Simulation summary

We ran evGW@r2SCAN on LiO4ScZn2 (Ama2) and found that its theoretical energy gap is 5.3 eV.
We ran DD-RSH-CAM on C4H12Br4FeAs (F-43m) and found that its theoretical energy gap is 5.9 eV.
We ran r2SCAN+rVV10+SOC on ordered Hf0.5Zr1.5PbAs (P-3m1) (17% unlike-species pairs, P-3m1 ordering) and found that its theoretical energy gap is 0.0 eV.
We ran LDA on Ga2VZn (I-4m2) and found that its theoretical energy gap is 0.0 eV.